Calculated properties

Calculations on the gas-phase dissociative electron attachment e⁻ + B(vinyl)2 → B(vinyl)⁻ + C2H3 with CCSD(T)//ωB97X-D3(BJ) (remark: not checked against measurements) yield a thermodynamic threshold (T = 0 K) of 3.29 eV.

Calculations on the AlF2 + Cl⁺ + 2e⁻ channel in the electron ionization of gas-phase AlF2Cl with r2SCAN-D4//ωB97X-D3(BJ) (remark: not checked against measurements) yield a thermodynamic threshold (T = 0 K) of 17.93 eV.

With CCSD(T)//ωB97X-D3(BJ), we obtain for the gas-phase dissociative electron attachment e⁻ + IrMe(CO)2 → Ir(CO)2 + CH3⁻ (remark: not checked against measurements) a thermodynamic threshold (T = 0 K) of 2.31 eV.

With PBE0-D3(BJ)//ωB97X-D3(BJ), we obtain for the dissociative attachment process e + CHBrI → H + CBrI⁻ in the gas phase (remark: not checked against measurements) a thermodynamic threshold (T = 0 K) of 1.71 eV.

With PBE0-D3(BJ)//ωB97X-D3(BJ), we obtain for the electron-induced cleavage of a free InF(NH2) molecule into neutral InF, the NH2⁺ fragment ion and 2 outgoing electrons (remark: not checked against measurements) a thermodynamic threshold (T = 0 K) of 11.93 eV.

Calculations on the gas-phase dissociative electron attachment e⁻ + CaMe2 → CaMe⁻ + CH3 with CCSD(T)//ωB97X-D3(BJ) (remark: not checked against measurements) yield a thermodynamic threshold (T = 0 K) of 1.20 eV.

With PBE0-D3(BJ)//ωB97X-D3(BJ), we obtain for the gas-phase dissociative ionization e⁻ + SiMe2(OSiH3) → SiMe2⁺ + SiH3O + 2 e⁻ (remark: not checked against measurements) a thermodynamic threshold (T = 0 K) of 12.13 eV.

With PBE0-D3(BJ)//ωB97X-D3(BJ), we obtain for electron-impact dissociative attachment of TiH2 gas forming TiH and H⁻ (remark: not checked against measurements) a thermodynamic threshold (T = 0 K) of 1.96 eV.

Calculations on the gas-phase ion-pair formation e⁻ + InF3(PMe3) → InF2(PMe3)⁺ + F⁻ + e⁻ with PBE0-D3(BJ)//ωB97X-D3(BJ) (remark: not checked against measurements) yield a thermodynamic threshold (T = 0 K) of 8.01 eV.

With CCSD(T)//ωB97X-D3(BJ), we obtain for the gas-phase dissociative ionization e⁻ + GaH3(OMe2) → GaH3 + Me2O⁺ + 2 e⁻ (remark: not checked against measurements) a thermodynamic threshold (T = 0 K) of 10.61 eV.

Calculations on e + ZrCl3(OAc) → Cl + ZrCl2(OAc)+ + 2e (dissociative ionization, gas phase) with r2SCAN-D4//ωB97X-D3(BJ) (remark: not checked against measurements) yield a thermodynamic threshold (T = 0 K) of 11.44 eV.

Calculations on electron-impact ion-pair formation from gas-phase RuBr(CO)3 producing RuBr(CO)2⁻ and CO⁺ with B2GP-PLYP-D3(BJ)//ωB97X-D3(BJ) (remark: not checked against measurements) yield a thermodynamic threshold (T = 0 K) of 12.17 eV.